First-principles data

Compound & Space group & Theory & Result \\
\hline
CdNi₂La₂ & P4/mbm & r2SCAN+rVV10 & volume 21.9 Å³ per atom \\
Ni₃Mn₂Sb₂ & P4̄m2 & DFT-r2SCAN & density 8.28 g/cm³; energy above competing phases 80 meV/atom; cohesive energy 3.90 eV/atom; states at Fermi level 0.55 per eV per atom \\
ReW₃SiP₅ & Cm & DFT-r2SCAN & density 10.08 g/cm³; cohesive energy 5.64 eV/atom; states at Fermi level 0.363 per eV per atom \\
AlRbF₄ & P4/mbm & DFT-r2SCAN & net magnetic moment 0.00 μB per atom \\